First-principles data

When the Nᵢ-Sn_Hf complex in baddeleyite-type HfO₂ (charge 0, spin 1/2, about C1 symmetry, nucleus: O with 4 Hf at 2.13 to 2.28 Å, 3.59 Å from the atom with the most spin) is calculated with r2SCAN on HSE06 geometries, the ¹⁷O quadrupolar coupling constant CQ is -1.09 MHz and the spin density integrated over the atom's Voronoi cell is 0.008 electrons.